Simulation summary

We ran r²SCAN on a TiSi₂ contact on GaP(110) and found that its interface energy is 1.38 J/m2.
When a Ni₂Si contact on Si(001) is calculated with r²SCAN, the interface energy is 1.13 J/m2.